Within BEEF-vdW, ScAgAu (space group I4mm) is found to have an E_form of -0.53 eV per atom.
Within GGA-PBEsol, monoclinic Ge3C (space group #12) is found to have an E_form of 0.41 eV per atom.
Within GGA-PBEsol, tetragonal Sb3Al2N5 (space group #119) (remark: doubtful: two programs disagree under PBEsol) is found to have an E_form of -0.10 eV per atom.
tetragonal BaCuSeF (space group #129) was studied in PET-MAD-S 1.6 (machine-learned potential), where its E_form equals -2.28 eV per atom.
Within HSE, tetragonal ZrTa2Ti3 (space group #123) is found to have an E_form of 0.13 eV per atom.
ScPbO2Cl (space group I4mm) was studied in r²SCAN, where its E_form equals -2.41 eV per atom.
tetragonal BaPt3P (space group #99) was studied in GGA-PBEsol, where its E_form equals -0.77 eV per atom.
Within r²SCAN, tetragonal SnGeAs2 (space group #122) (remark: doubtful: it relaxed to a cell whose proportions differ from the given one's by over 8%) is found to have an E_form of 0.16 eV per atom.
Within SevenNet-0 (machine-learned potential), tetragonal Y4SeO3F4 (space group #107) is found to have an E_form of -3.31 eV per atom.
monoclinic Sn4S2SeTe (space group #8) was studied in GGA-PBEsol, where its E_form equals -0.40 eV per atom.
monoclinic Sr2PdPtH8 (space group #12) was studied in LDA (remark: doubtful: it includes the strain energy of another functional's geometry), where its E_form equals -0.58 eV per atom.
PbGe2Si5 (space group P3m1) was studied in HSE, where its E_form equals 0.18 eV per atom.